DFT results

Compound  System  Theory  Remark  ⁶⁷Zn quadrupole coupling C_Q (eQV_zz/h) [MHz]
amorphous InGaZnO4 of low density (4.75 g/cm³)  Zn atom (bonded to 4 O; 2.57 Å from the defect) at an O vacancy holding two H (charge +2; as one H on metal and a hydroxyl; the missing O was bonded to 1 In and 3 Zn; nearest metals Zn at 1.9 Å, In at 1.9 Å, Zn at 2.0 Å, Zn at 3.1 Å and Zn at 3.2 Å)  LAK on r²SCAN geometries  such values missed their lab check; a learned potential made the glass  20.9